Calculated properties

With PBE+D3(BJ), we obtain for ReMoS2Se2 in No. 156 a ρ of 7.686 g/cm^3, an average nearest-neighbor distance of 2.438 Å, a cell length a of 3.186 Å, a unit-cell parameter c of 12.39 Å and an average Re-site bond length (6 nearest neighbors) of 2.471 Å.